{"compound": "gas-phase ion-pair formation e⁻ + RhCp(SMe2) → RhCp⁻ + Me2S⁺ + e⁻", "method": "B2GP-PLYP-D3(BJ)//ωB97X-D3(BJ)", "remark": "not checked against measurements; a ground state's spin is unsure", "thermochemical threshold energy at 0 K [eV]": 9.34}
{"compound": "gas-phase dissociative ionization e⁻ + HfPhCl3 → HfCl3 + Ph⁺ + 2 e⁻", "method": "ωB97M-V//ωB97X-D3(BJ)", "remark": "not checked against measurements", "thermochemical threshold energy at 0 K [eV]": 11.94}
{"compound": "gas-phase dissociative electron attachment e⁻ + InMe(OSiMe3) → InMe + OSiMe3⁻", "method": "PBE0-D3(BJ)//ωB97X-D3(BJ)", "remark": "not checked against measurements", "thermochemical threshold energy at 0 K [eV]": -0.14}
{"compound": "the gas-phase dissociative electron attachment e⁻ + SnH3(SiH3) → SnH3 + SiH3⁻", "method": "ωB97M-V//ωB97X-D3(BJ)", "remark": "not checked against measurements", "thermochemical threshold energy at 0 K [eV]": 1.40}